Computed values

The bound C–vacancy pair, with the vacancy on the N site, in Ti2AlN (space group #194) (carbon with 6 Ti in its first coordination shell) was studied in r2SCAN+rVV10 on rescaled r2SCAN geometries (remark: not checked against measurements; the lowest interstitial has a host atom off its site, which may take a high barrier to reach; in the undisturbed crystal it would dissolve less, bind to vacancies more strongly and perhaps move faster), where its vacancy trapping energy of interstitial carbon neglecting zero-point energy (positive when trapping is favorable) equals 3.67 eV and its C–vacancy binding energy (relative to interstitial C, positive for attraction, with r2SCAN ZPE correction) equals 3.67 eV.
Within r2SCAN+rVV10 on rescaled r2SCAN geometries, the bound C–vacancy pair, with the vacancy on the Pt site, in PtAl2 (space group #225) (carbon with 8 Al in its first coordination shell) (remark: not checked against measurements; the lowest interstitial has a host atom off its site, which may take a high barrier to reach; in the undisturbed crystal it would dissolve less, bind to vacancies more strongly and perhaps move faster) is found to have a vacancy trapping energy of interstitial carbon neglecting zero-point energy (positive when trapping is favorable) of 2.24 eV and a C–vacancy binding energy (relative to interstitial C, positive for attraction, with r2SCAN ZPE correction) of 2.28 eV.